Computed values

Pt₂Al₃ in P-3m1, No. 164, Pt-site Zn (Zn_{Pt}), site fraction 1/18; r²SCAN; a-axis length 4.226 angstrom; c-axis lattice parameter 5.167 angstrom; doped-site bond distance d_avg, averaged over the 11 nearest neighbours 2.731 angstrom; volume change per atom 0.273 %
CaPtAl₂ in R3m, No. 160; r²SCAN; a-axis length 4.329 angstrom; c-axis lattice parameter 15.86 angstrom; crystallographic density Dx 5.597 g/cm³; mean nearest-neighbour (NN) spacing 2.647 angstrom; minimum nearest-neighbour distance 2.517 angstrom
2H delafossite AgAlO₂, Al-site As (As_{Al}), 25% As doping; HSE06; a-axis length 2.948 angstrom; c-axis lattice parameter 12.47 angstrom; doped-site bond distance d_avg, averaged over the 6 nearest neighbours 2.110 angstrom; volume change per atom 6.311 %
gamma-Ge₃N₄, N-site Cl (Cl_{N}), 12.5% Cl doping; r²SCAN; a-axis length 8.547 angstrom; doped-site bond distance d_avg, averaged over the 4 nearest neighbours 2.501 angstrom; volume change per atom 12.19 %
Nb₂Mo₂S₃Se₅ in Cm, No. 8, Se-site As (As_{Se}) (site 1 of 5), site fraction 1/15; r2SCAN+D3(BJ); a-axis length 15.80 angstrom; b lattice parameter 3.338 angstrom; c-axis lattice parameter 11.55 angstrom; doped-site bond distance d_avg, averaged over the 3 nearest neighbours 2.550 angstrom; volume change per atom -0.423 %
GeBi₄Te₇ in P-3m1, No. 164, Bi-site Sc (Sc_{Bi}) (site 2 of 2), site fraction 1/12; r2SCAN+rVV10; a-axis length 4.344 angstrom; c-axis lattice parameter 24.33 angstrom; doped-site bond distance d_avg, averaged over the 6 nearest neighbours 2.970 angstrom; volume change per atom -0.494 %
Li₈TaO₆ in R-3, No. 148, O-site S (S_{O}), 4.17% S doping; r²SCAN; a-axis length 5.508 angstrom; c-axis lattice parameter 15.45 angstrom; doped-site bond distance d_avg, averaged over the 7 nearest neighbours 2.272 angstrom; volume change per atom 3.766 %
SrAu₂ZnSn in I-4m2, No. 119; r²SCAN; a-axis length 4.471 angstrom; c-axis lattice parameter 11.63 angstrom
TaWMoSe6 in Cm; r2SCAN+D3(BJ); a-axis length 12.94 angstrom; b lattice parameter 3.357 angstrom; c-axis lattice parameter 10.07 angstrom; crystallographic density Dx 8.273 g/cm³; mean nearest-neighbour (NN) spacing 2.537 angstrom; conventional-cell β 120.9 degrees
BaLa₃Te₄ in Cmmm, No. 65; GGA-PBEsol; a-axis length 9.238 angstrom; b lattice parameter 13.00 angstrom; c-axis lattice parameter 4.575 angstrom; crystallographic density Dx 6.432 g/cm³; mean nearest-neighbour (NN) spacing 3.214 angstrom; average distance between Te and its 6 nearest neighbours 3.252 angstrom
Pb₂CdS₃ in P-3m1, No. 164; r²SCAN; a-axis length 4.098 angstrom; c-axis lattice parameter 10.06 angstrom
La₂PtAs in Cmcm, No. 63; r²SCAN; a-axis length 4.179 angstrom; b lattice parameter 23.85 angstrom; c-axis lattice parameter 4.424 angstrom; crystallographic density Dx 8.252 g/cm³; mean nearest-neighbour (NN) spacing 3.029 angstrom; minimum nearest-neighbour distance 3.012 angstrom